Computed values

Q: What does a symmetry test for piezoelectricity give for AgBaBr3 [Cmcm]?
A: The absolute value of the piezoelectric charge constant d33 along the c axis is 0.0 pC/N, the maximum electromechanical coupling coefficient k_t² is 0.0 %, the maximum longitudinal piezoelectric strain coefficient is 0.0 pC/N, the maximum longitudinal piezoelectric stress coefficient is 0.00 C/m2, the highest longitudinal piezoelectric g constant is 0 mV m/N and the dh is 0.0 pC/N.

Task: estimate the r2SCAN, for one domain at 0 K result for K2SiH6 [P6_3mc].
Answer: absolute value of the piezoelectric charge constant d33 along the c axis 7.1 pC/N

Task: estimate the a symmetry test for piezoelectricity result for Ta2BaO6 [P4/mmm].
Answer: absolute value of the piezoelectric charge constant d33 along the c axis 0.0 pC/N, maximum electromechanical coupling coefficient k_t² 0.0 %, maximum longitudinal piezoelectric strain coefficient 0.0 pC/N, maximum longitudinal piezoelectric stress coefficient 0.00 C/m2, highest e31,f of a substrate-clamped film 0.00 C/m2 and highest longitudinal piezoelectric g constant 0 mV m/N

Task: estimate the r2SCAN, for one domain at 0 K result for rhombohedral KIO3 [R3m].
Answer: absolute value of the piezoelectric charge constant d33 along the c axis 63.3 pC/N

Task: estimate the r2SCAN, for one domain at 0 K result for CdSrSbH [P3m1].
Answer: absolute value of the piezoelectric charge constant d33 along the c axis 14.9 pC/N

Task: estimate the r2SCAN, for one domain at 0 K result for Na2(NO2)(NO3) [P1].
Answer: absolute value of the piezoelectric charge constant d33 along the c axis 1.5 pC/N

Q: What does r2SCAN, for one domain at 0 K give for Mg3Li4Na3Cl13 [P6_3]?
A: The absolute value of the piezoelectric charge constant d33 along the c axis is 8.5 pC/N.

Task: estimate the a symmetry test for piezoelectricity result for Zn2(NH2)F3 [Pnma].
Answer: absolute value of the piezoelectric charge constant d33 along the c axis 0.0 pC/N, maximum electromechanical coupling coefficient k_t² 0.0 %, maximum longitudinal piezoelectric strain coefficient 0.0 pC/N, maximum longitudinal piezoelectric stress coefficient 0.00 C/m2, highest e31,f of a substrate-clamped film 0.00 C/m2 and highest longitudinal piezoelectric g constant 0 mV m/N

Q: What does a symmetry test for piezoelectricity give for rock-salt MgS [Fm-3m]?
A: The absolute value of the piezoelectric charge constant d33 along the c axis is 0.0 pC/N, the maximum electromechanical coupling coefficient k_t² is 0.0 %, the maximum longitudinal piezoelectric strain coefficient is 0.0 pC/N, the maximum longitudinal piezoelectric stress coefficient is 0.00 C/m2, the highest e31,f of a substrate-clamped film is 0.00 C/m2 and the highest longitudinal piezoelectric g constant is 0 mV m/N.

Task: estimate the a symmetry test for piezoelectricity result for Bi2LaO4Br [P4/mmm].
Answer: absolute value of the piezoelectric charge constant d33 along the c axis 0.0 pC/N, maximum electromechanical coupling coefficient k_t² 0.0 %, maximum longitudinal piezoelectric strain coefficient 0.0 pC/N, maximum longitudinal piezoelectric stress coefficient 0.00 C/m2, highest longitudinal piezoelectric g constant 0 mV m/N and dh 0.0 pC/N

Q: What does r2SCAN, for one domain at 0 K give for Li3SbS3 [R3m]?
A: The absolute value of the piezoelectric charge constant d33 along the c axis is 9.3 pC/N.

Task: estimate the r2SCAN+rVV10, for one domain at 0 K result for SnNaBr3 [P6_3].
Answer: absolute value of the piezoelectric charge constant d33 along the c axis 79.2 pC/N

Q: What does LDA, for one domain at 0 K give for TiPbO3 [P4mm]?
A: The absolute value of the piezoelectric charge constant d33 along the c axis is 84.9 pC/N.

Task: estimate the PBEsol, for one domain at 0 K result for TbKRb2F6 [R3].
Answer: absolute value of the piezoelectric charge constant d33 along the c axis 50.6 pC/N

Q: What does a symmetry test for piezoelectricity give for KGeI3 [Pnma]?
A: The absolute value of the piezoelectric charge constant d33 along the c axis is 0.0 pC/N, the maximum electromechanical coupling coefficient k_t² is 0.0 %, the maximum longitudinal piezoelectric strain coefficient is 0.0 pC/N, the maximum longitudinal piezoelectric stress coefficient is 0.00 C/m2, the highest e31,f of a substrate-clamped film is 0.00 C/m2 and the highest longitudinal piezoelectric g constant is 0 mV m/N.

Q: What does r2SCAN, for one domain at 0 K give for Na2CdSnS4 [I-42m]?
A: The absolute value of the piezoelectric charge constant d33 along the c axis is 0.0 pC/N.